Calculated properties

V_O at the 180° domain wall parallel to (010) in the polar orthorhombic Pca2₁ phase of HfO$_2$, with the tetragonal pattern reversed and the polar layers in register, which is locally Pbca, at +1% biaxial strain across the polar axis, charge +2, defect at (0.25, 0.25, 0.25) of the non-polar parent's cell, 4-fold O site, one defect per 53 Å² of wall, wall moving with oxygen crossing the cation plane; LDA on r2SCAN+rVV10 geometries (remark: not checked against measurements); energy barrier for moving the defect-free domain wall over the same wall area 0.855 eV
Zn in place of Al at the 180° domain wall on (21-30) in wurtzite AlN, an IDB* with a kink every 2½ cells, whose step moves those kinks, charge -1, one defect per 82 Å² of wall; PBEsol on r2SCAN+rVV10 geometries (remark: not checked against measurements); energy barrier for moving the defect-free domain wall over the same wall area 0.940 eV
La-doped 180° (100) domain wall (La on the Zr site) in the polar orthorhombic Pca2_1 phase of ZrO$_2$, wall without tetragonal-mode reversal or polar-layer shift, moving with O kept inside its cation tetrahedron, one q = -1 defect per 51 Å² of wall, located at (0, 0, 0) in the non-polar parent cell; r2SCAN+rVV10 (remark: not checked against measurements; depends on the cell's width); energy barrier for moving the defect-free domain wall over the same wall area 0.171 eV
Y in place of Hf paired with a vacancy of O at the 180° domain wall on (100) in polar orthorhombic (Pca21) HfO2, with the tetragonal pattern kept and the polar layers in register, charge +1, defect at (0, 0, 0) and (0.25, -0.25, -0.25) of the non-polar parent's cell, 3-fold O site, one defect per 51 Å² of wall, wall moving with oxygen staying in its cation tetrahedron; LDA on r2SCAN+rVV10 geometries (remark: not checked against measurements; depends on the cell's width); energy barrier for moving the defect-free domain wall over the same wall area 0.316 eV
Al substituting for Hf paired with an O vacancy at the 180° domain wall on (010) in polar orthorhombic (Pca2₁) HfO$_2$, wall without tetragonal-mode reversal or polar-layer shift, moving with O kept inside its metal tetrahedron, one q = +1 complex per 53 Å² of wall, located at (0, 0, 0) and (-0.25, -0.25, -0.25) in the non-polar parent cell, 3-fold O site; r2SCAN+rVV10 (remark: not checked against measurements); energy barrier for moving the defect-free domain wall over the same wall area 0.264 eV
proton bound to O at the 180° domain wall on (11-20) in R3c LiNbO3, Y wall, defect charged +1, at (0.875, 0.25, 0.625) of the rhombohedral cell of the unpolarized parent, 82 Å² of wall for each defect; LDA on r2SCAN+rVV10 geometries (remark: not checked against measurements); energy barrier for moving the defect-free domain wall over the same wall area 0.141 eV
N in place of O at the 180° domain wall on (010) in polar orthorhombic (Pca21) HfO2, with the tetragonal pattern kept and the polar layers in register, at -1% biaxial strain across the polar axis, charge -1, defect at (0.25, 0.75, 0.25) of the non-polar parent's cell, 3-fold O site, one defect per 53 Å² of wall, wall moving with oxygen staying in its cation tetrahedron; r2SCAN on r2SCAN+rVV10 geometries (remark: not checked against measurements); energy barrier for moving the defect-free domain wall over the same wall area 0.235 eV
Sc substituting for Al paired with O substituting for N at the 180° domain wall on (21$\bar{3}$0) in wurtzite AlN, IDB* model, kink interval 2½ cells, step mechanism: kink motion, charge: +1, sites: (0.333, 0.667, 0) and (0.333, 0.667, -0.5) in nonpolar parent cell coordinates, wall area per defect: 82 Å²; PBEsol on r2SCAN+rVV10 geometries (remark: not checked against measurements); energy barrier for moving the defect-free domain wall over the same wall area 0.940 eV
Zr_Al substitutional defect at the 180° DW on (10$\bar{1}$0) in wz-AlN, zigzag inversion domain boundary (IDB*), charge state q = +1, one defect per 185 Å² of wall, planar wall motion; PBEsol on r2SCAN+rVV10 geometries (remark: not checked against measurements); energy barrier for moving the defect-free domain wall over the same wall area 5.594 eV
Y substituting for Hf paired with an O vacancy at the 180° domain wall on (100) in polar orthorhombic (Pca2₁) Hf$_{0.5}$Zr$_{0.5}$O$_2$, with the tetragonal pattern reversed and the polar layers in register, cations ordered in planes that alternate along c, charge +1, defect at (0, 0, 0) and (0.25, -0.25, -0.25) of the non-polar parent's cell, 3-fold O site, one defect per 51 Å² of wall, wall moving with oxygen crossing the cation plane; PBEsol on r2SCAN+rVV10 geometries (remark: not checked against measurements); energy barrier for moving the defect-free domain wall over the same wall area 0.116 eV
O_N substitutional defect at the 180° DW on (10$\bar{1}$0) in wz-AlN, zigzag inversion domain boundary (IDB*), charge state q = +1, one defect per 185 Å² of wall, planar wall motion; HSE06 on r2SCAN+rVV10 geometries (remark: not checked against measurements); energy barrier for moving the defect-free domain wall over the same wall area 5.947 eV
V_O at the 180° domain wall parallel to (100) in the polar orthorhombic Pca2₁ phase of ZrO$_2$, wall without tetragonal-mode reversal or polar-layer shift, moving with O kept inside its metal tetrahedron, one q = 0 defect per 51 Å² of wall, located at (0.25, 0.75, 0.25) in the non-polar parent cell, 3-fold O site; HSE06 on r2SCAN+rVV10 geometries (remark: not checked against measurements; depends on the cell's width); energy barrier for moving the defect-free domain wall over the same wall area 0.210 eV